r2SCAN predicts that Cu$_3$AgCd$_2$Ge$_2$Se$_4$Te$_4$ [P1] has a mixing enthalpy with respect to C2 Ag$_2$CdGeSe$_2$Te$_2$ and C2 Cu$_2$CdGeSe$_2$Te$_2$ of 3.249 meV per atom.